Simulation summary

AgGaSiO5 [P1] by r2SCAN → maximum on-site magnetic moment 0.57 Bohr magnetons, magnetisation μ0M 0.00 T, absolute value of the spin polarization at EF 68 %, ferromagnetic stabilization energy relative to the lowest competing magnetic order -12 meV per magnetic atom
Cu2Al2O5 [No. 10] by r2SCAN → maximum on-site magnetic moment 0.62 Bohr magnetons, magnetisation μ0M 0.00 T, ferromagnetic stabilization energy relative to the lowest competing magnetic order -47 meV per magnetic atom
CaCuMn2Tc4O12 [No. 71] by r²SCAN+U → maximum on-site magnetic moment 4.15 Bohr magnetons, magnetisation μ0M 0.00 T, ferromagnetic stabilization energy relative to the lowest competing magnetic order -176 meV per magnetic atom
ZrMnAu2 [Fm-3m] by r2SCAN → maximum on-site magnetic moment 4.36 Bohr magnetons, magnetisation μ0M 0.00 T, absolute value of the spin polarization at EF 0.00 %, ferromagnetic stabilization energy relative to the lowest competing magnetic order -12 meV per magnetic atom